First-principles data

crystal & space group & case & theory & result \\
\hline
Se$_{6}$Sn$_{2}$Zr & P-3m1 & using the ZrPt$_{2}$Se$_{6}$ cell parameters & r²SCAN+D3(BJ) & average nearest-neighbor distance 2.659 Å; ⟨d⟩ from the Sn site to its 6 NNs 2.661 Å \\
BaTiO3 & Amm2 & +1.5% shear strain between [001] and [010] & r²SCAN & average nearest-neighbor distance 2.062 Å; minimum first-shell distance around Ba 2.771 Å; longest center-to-vertex distance in the Ba coordination polyhedron 2.977 Å \\
Hf2Al & P-62m & on the lattice of Ti2Al & r²SCAN & average nearest-neighbor distance 2.798 Å; ⟨d⟩ from the Hf site to its 12 NNs 2.887 Å \\
antiperovskite Ca$_{3}$OSn & - & -4.5% strain along the [111] axis, no transverse cell relaxation & r²SCAN & average nearest-neighbor distance 2.560 Å; minimum first-shell distance around Sn 3.305 Å; longest center-to-vertex distance in the Sn coordination polyhedron 3.407 Å \\
ordered In$_{0.625}$Al$_{0.375}$As & R3m & using the In$_{5}$Al$_{3}$P$_{8}$ cell parameters & r²SCAN & average nearest-neighbor distance 2.459 Å; ⟨d⟩ from the As site to its 4 NNs 2.490 Å \\
Cr$_{3}$N$_{2}$ & R-3m & -2.4% strain along the [1-100] axis, no transverse cell relaxation & r²SCAN & average nearest-neighbor distance 1.951 Å; minimum first-shell distance around N 1.939 Å; longest center-to-vertex distance in the N coordination polyhedron 2.014 Å \\
Au2AgZn & R-3m & on the lattice of Au2AgAl & PBEsol & average nearest-neighbor distance 2.707 Å; ⟨d⟩ from the Zn site to its 12 NNs 2.825 Å \\
Pt7Ga & Fm-3m & on the lattice of Rh7Ga & r²SCAN & average nearest-neighbor distance 2.686 Å; ⟨d⟩ from the Pt site to its 12 NNs 2.686 Å \\
Br$_{2}$CaZn & R-3m & using the CaHgBr$_{2}$ cell parameters & r²SCAN & average nearest-neighbor distance 3.179 Å; ⟨d⟩ from the Zn site to its 12 NNs 4.118 Å \\
Br$_{4}$ClILa$_{2}$ & Amm2 & +1.2% shear, axes [010] and [100] & r²SCAN & average nearest-neighbor distance 3.029 Å; minimum first-shell distance around Cl 2.823 Å; longest center-to-vertex distance in the Cl coordination polyhedron 2.823 Å \\
As$_{4}$GaIn$_{4}$P & R3m & (0001) in-plane biaxial strain of +4.5%, no out-of-plane cell relaxation & r²SCAN & average nearest-neighbor distance 2.620 Å; minimum first-shell distance around Ga 2.393 Å; longest center-to-vertex distance in the Ga coordination polyhedron 2.656 Å \\
chalcopyrite ZnGeP2 & I-42d & +2.25% shear strain between [100] and [001] & r²SCAN & average nearest-neighbor distance 2.335 Å; minimum first-shell distance around Zn 2.353 Å; longest center-to-vertex distance in the Zn coordination polyhedron 2.368 Å \\
Br$_{6}$Cu$_{2}$Te & R-3 & uniaxially strained by -1.2% along [1-100] & HSE06+D3 & average nearest-neighbor distance 2.411 Å; minimum first-shell distance around Te 2.719 Å; longest center-to-vertex distance in the Te coordination polyhedron 2.726 Å \\
wurtzite AlP & - & (0001) in-plane biaxial strain of +2%, no out-of-plane cell relaxation & r²SCAN & average nearest-neighbor distance 2.395 Å; minimum first-shell distance around Al 2.395 Å; longest center-to-vertex distance in the Al coordination polyhedron 2.404 Å \\
MgS$_{3}$Te$_{2}$Zn$_{4}$ & I-4m2 & using the MgCd$_{4}$S$_{3}$Te$_{2}$ cell parameters & r²SCAN & average nearest-neighbor distance 2.623 Å; ⟨d⟩ from the Zn site to its 4 NNs 2.598 Å \\
AsGa$_{3}$Sb$_{2}$ & P3m1 & using the Al$_{3}$AsSb$_{2}$ cell parameters & r²SCAN & average nearest-neighbor distance 2.566 Å; ⟨d⟩ from the Ga site to its 4 NNs 2.608 Å \\